Calculated properties

Compound & Theory & d_min(Ir_ads-Ir_surf) [Å] & Shortest adsorbate-to-substrate F–Ir bond distance [Å] & Longest intra-adsorbate Ir-F bond length [Å] \\
\hline
adsorbed IrF₃ on Ir(100) & rev-vdW-DF2 & 2.68 & 2.14 & 2.02 \\